Compound & Case & Method & Remark & Result \\
\hline
a-SiO2 with an OH site density of 4.1 sites/nm² & reaction O-H* + SiH3(NSi2H6) → O-SiH3* + disilazane, A = 1.45 nm², P = 10 Pa & transition-state theory on ωB97M-V//r2SCAN+rVV10 & r2SCAN+rVV10 missed its lab check on sticking probabilities; one patch of a glass that a learned potential made; the slab has a lower form & log10 of the net rate per site in s⁻¹, ignoring competing reactions (150 °C) -1.4; log10 of the net rate per site in s⁻¹, ignoring competing reactions (250 °C) -1.5; log10 of the net rate per site in s⁻¹, ignoring competing reactions (350 °C) -1.6; log10 of the net rate per site in s⁻¹, ignoring competing reactions (450 °C) -1.7 \\
a-Al2O3 with an OH site density of 7.2 sites/nm² & reaction Mo(CO)6 → Mo(CO)5* + CO at a full inhibitor layer of trichloro(propyl)silane (bound by Si(nPr)Cl3 + H* → SiC3H7Cl2* + HCl; 2.7 per nm²), A = 1.11 nm², P = 10 Pa & transition-state theory on HSE06-D3(BJ)//r2SCAN+rVV10 & not checked against measurements; a higher saddle may lie on the way; one patch of a glass that a learned potential made; the slab has a lower form; with estimated vibrations & log10 of the net rate per site in s⁻¹, ignoring competing reactions (150 °C) -36.4; log10 of the net rate per site in s⁻¹, ignoring competing reactions (250 °C) -29.5; log10 of the net rate per site in s⁻¹, ignoring competing reactions (350 °C) -24.8 \\
a-Si3N4 slab terminated by NH2 (4.3 nm⁻²) and NH (4.3 nm⁻²) & reaction NH2* + BuCCH → C6H9* + NH3 (BuCCH = 1-hexyne), A = 1.16 nm², P = 10 Pa & transition-state theory on optB88-vdW//r2SCAN+rVV10 & r2SCAN+rVV10 missed its lab check on sticking probabilities; its edge-sharing tetrahedra may be unusually reactive; one patch of a glass that a learned potential made; the slab has a lower form; with estimated vibrations & log10 of the net rate per site in s⁻¹, ignoring competing reactions (150 °C) -14.3; log10 of the net rate per site in s⁻¹, ignoring competing reactions (250 °C) -11.8; log10 of the net rate per site in s⁻¹, ignoring competing reactions (350 °C) -10.0; log10 of the net rate per site in s⁻¹, ignoring competing reactions (450 °C) -8.7 \\
bare Ru(0001) surface & reaction [C6H17N2Si]* + CoCp(CO)2 → [C6H17N2Si]Co(C5H5)(CO)* + CO (CoCp(CO)2 = dicarbonyl(cyclopentadienyl)cobalt) at a full inhibitor layer of bis(dimethylamino)dimethylsilane (bound by SiMe2(NMe2)2 → SiC6H17N2* + ½ H2; 1.9 per nm²), A = 1.57 nm², P = 10 Pa & transition-state theory on rev-vdW-DF2//r2SCAN+rVV10 & not checked against measurements; its electronic state is in doubt; with estimated vibrations & log10 of the net rate per site in s⁻¹, ignoring competing reactions (150 °C) -19.8; log10 of the net rate per site in s⁻¹, ignoring competing reactions (250 °C) -16.3; log10 of the net rate per site in s⁻¹, ignoring competing reactions (350 °C) -13.9 \\
a-HfO2 with an OH site density of 6.7 sites/nm² & reaction O-H* + butanal → O-(butanal·H)*, A = 1.19 nm², P = 10 Pa & transition-state theory on r2SCAN+rVV10 & this method missed its lab check on sticking probabilities; includes a surface proton's move; one patch of a glass that a learned potential made; other bonds change too; the product can fall back, so it assumes a further step that takes 1 s; with estimated vibrations & log10 of the net rate per site in s⁻¹, ignoring competing reactions (150 °C) -6.0; log10 of the net rate per site in s⁻¹, ignoring competing reactions (250 °C) -7.2; log10 of the net rate per site in s⁻¹, ignoring competing reactions (350 °C) -8.2; log10 of the net rate per site in s⁻¹, ignoring competing reactions (450 °C) -9.0 \\
bare W(110) & reaction [C4H7O]* + Hf(OtBu)4 → OtBu* + [C4H7O]Hf(OtBu)3* (Hf(OtBu)4 = tetrakis(tert-butoxo)hafnium) at a full inhibitor layer of butanal (bound by butanal → C4H7O* + ½ H2; 4.0 per nm²), less one molecule per cell,, 1.48 nm² cell, gas at 10 Pa & transition-state theory on rev-vdW-DF2//r2SCAN+rVV10 & not checked against measurements; from a constrained structure, not a true saddle; the final products' energy is unknown; with estimated vibrations & log10 of the net rate per site in s⁻¹, ignoring competing reactions (150 °C) -33.6; log10 of the net rate per site in s⁻¹, ignoring competing reactions (250 °C) -28.6; log10 of the net rate per site in s⁻¹, ignoring competing reactions (350 °C) -25.2 \\